First-principles data

monoclinic V2CrS6 (space group C2/m) / r2SCAN+D3(BJ) / mean interlayer distance: 5.853 angstrom
monoclinic HfPt3S8 (space group C2/m) / HSE06+D3 / mean interlayer distance: 5.752 angstrom
monoclinic Hf2TaS5Te (space group Cm) / r2SCAN+D3(BJ) / mean interlayer distance: 6.184 angstrom
monoclinic ScBr2I (space group C2/m) / HSE06+D3 / mean interlayer distance: 6.707 angstrom
monoclinic NbCo2Te3 (space group P2_1/m) / rVV10 / mean interlayer distance: 6.927 angstrom
Sn4GeSe10 (space group C2/m) / HSE06+D3 / mean interlayer distance: 6.336 angstrom
monoclinic In2Ga4Te3S3 (space group Cm) / r2SCAN+D3(BJ) / mean interlayer distance: 7.268 angstrom
HfTaS2Se2 (space group Cm) / r2SCAN+D3(BJ) / mean interlayer distance: 6.067 angstrom
monoclinic SnGeSe2 (space group P2_1/m) / r2SCAN+rVV10 / mean interlayer distance: 5.670 angstrom
monoclinic TaMoSe4 (space group Pm) / r2SCAN+D3(BJ) / mean interlayer distance: 6.369 angstrom
monoclinic BiTe2 (space group C2/m) / r2SCAN+D3(BJ) / mean interlayer distance: 5.193 angstrom
monoclinic PtV2S6 (space group C2/m) / r2SCAN+D3(BJ) / mean interlayer distance: 5.731 angstrom
monoclinic Hf4SSe6Te (space group Cm) / HSE06+D3 / mean interlayer distance: 6.421 angstrom
Hf3Ta2S2Se8 (space group Cm) / r2SCAN+D3(BJ) / mean interlayer distance: 6.198 angstrom
monoclinic InGa2TeSe2 (space group Cm) / r2SCAN+D3(BJ) / mean interlayer distance: 8.368 angstrom
monoclinic Ta2Pt3S2Se8 (space group C2/m) / r2SCAN+D3(BJ) / mean interlayer distance: 5.724 angstrom